DFT results

cubic MnCo in Pm3̄m, #221, +3% [001] uniaxial strain by PBEsol+DMFT => maximum long-time d-shell magnetic moment in the paramagnetic phase 3.130 μB, highest instantaneous on-site magnetic moment of the d electrons 3.388 μB